DFT results

At the rev-vdW-DF2 level, the band of the rock of SiH2 bonded to Cl and Si (mixed with the motion of the slab's own bonds; Si-Cl stretch of Cl bonded to Si; one mode per cell) at the reacting site after the step SiH2Cl2(g) → SiH2Cl* + Cl* (at two bonded surface atoms (bare Si and bare Si)) on otherwise hydrogen-terminated Si(110) surface (simulation cell of 1.3 nm²) (remark: the product may have lower forms) shows a harmonic wavenumber of 472 cm-1.
At the DFT (PBEsol) level, the band of the O-H stretch of weakly hydrogen-bonded OH bonded to Si (one mode per cell) at the reacting site after the step O-MoCl4* + H2O → O-MoCl3(OH)* + HCl (earlier: MoCl5 binds at O-H and loses Cl as HCl) on α-cristobalite SiO2(101) with 4.9 single silanols per nm² (1.6 nm² cell) (remark: such values missed their lab check in r2SCAN+rVV10; the product may have lower forms) shows a harmonic wavenumber of 3304 cm-1.
At the RPBE at r²SCAN's lattice level, Sn on Hf's site next to interstitial O in monoclinic HfO2 (P21/c) (charge +1, C1 symmetry, local vibrational mode: the only one, mainly a stretch of O-O) (remark: its lab check passed, but had no case like this) shows a harmonic wavenumber of 877 cm-1.
According to r2SCAN meta-GGA, a N_{i} center in beta-silicon nitride (P63/m) (charge -1, C1 symmetry, local vibrational mode: the highest of 2 found about its light atoms, in a phonon gap) (remark: its lab check passed, but had no case like this; the structure may be metastable in r2SCAN; the defect has a further local mode, which wasn't calculated) has a harmonic wavenumber of 813 cm-1, a harmonic wavenumber (¹⁵N in place of ¹⁴N at the defect's N) of 805 cm-1 and a harmonic wavenumber (¹⁵N in place of ¹⁴N at an N 1.54 Å from the defect's N) of 806 cm-1.